First-principles data

crystal	symmetry	case	theory	remark	result
monoclinic ZrO₂	P2₁/c, no. 14	(Ta_Zr + Y_Zr) complex, charge -1, spin 1/2, about C1 symmetry, nucleus: Zr with 7 O at 2.01 to 2.31 Å, 3.93 Å from the atom with the most spin	PBEsol on HSE06 geometries	not checked against measurements	quadrupole coupling eQVzz/h of ⁹¹Zr -28.4 MHz
ordered Hf₀.₅Zr₀.₅O₂	Pc, no. 7	(C_O + Si_Hf) complex, polar orthorhombic phase, Hf and Zr in alternate (001) planes, charge +1, spin 1/2, on the O site with 2 Hf and 1 Zr at a mean 2.11 Å, about C1 symmetry, nucleus: Zr with 7 O at 2.09 to 2.26 Å, 3.12 Å from the atom with the most spin	PBEsol on HSE06 geometries	-	quadrupole coupling eQVzz/h of ⁹¹Zr -38.9 MHz; net spin on the atom (in its Voronoi cell) 0.013 electrons
zircon (ZrSiO₄)	-	(N_O + P_Si) complex, charge +1, spin 1/2, about Cs symmetry, nucleus: Zr with 7 O at 2.12 to 2.42 Å and 1 N at 2.33 Å, 2.33 Å from the atom with the most spin	DD-PBE0 on HSE06 geometries	-	quadrupole coupling eQVzz/h of ⁹¹Zr -32.4 MHz; net spin on the atom (in its Voronoi cell) -0.012 electrons
wurtzite AlN	-	(Zr_Al + Nᵢ) complex, charge -1, spin 1/2, about C1 symmetry, nucleus: Zr with 5 N at 2.04 to 2.13 Å, part of the defect, 2.04 Å from the atom with the most spin	PBEsol on HSE06 geometries	this charge is never the stable one	quadrupole coupling eQVzz/h of ⁹¹Zr -48.0 MHz; net spin on the atom (in its Voronoi cell) 0.003 electrons
HfO₂ (hafnium oxide)	Pca2₁, no. 29	(N_O + Zr_Hf) complex, charge 0, spin 1/2, on the O site with 3 Hf at a mean 2.10 Å, about C1 symmetry, nucleus: Zr with 6 O at 2.04 to 2.24 Å and 1 N at 2.19 Å, part of the defect, 2.19 Å from the atom with the most spin	DD-PBE0 on HSE06 geometries	the electron may be partly the host's own; the sign means little, as η is near 1	quadrupole coupling eQVzz/h of ⁹¹Zr -28.5 MHz